Simulation summary

[HSE06 with spin–orbit coupling] WSrN3 in P1, no. 1: thermopower S (undoped, T = 900 K) = -467 uV/K
[r²SCAN with spin–orbit coupling] Pt3Sr2O8 in C2/m, no. 12 (remark: The undoped crystal's own electrons and holes change the coefficient by 10 μV/K or more up to 10¹⁸ per cm³ at 900 K, and the second set's often at heavier doping and lower temperature too. Those values hang on the gap, and on giving electrons and holes the same relaxation time. r2SCAN usually makes a gap too narrow. HSE06 gives these bands a gap of 2.90 eV): intrinsic thermopower along the most conductive direction at 900 K = -513 uV/K, thermopower S at 900 K (undoped, direction of second-highest electrical conductivity) = 50 uV/K, S (undoped, third-best conducting axis, 900 K) = -55 uV/K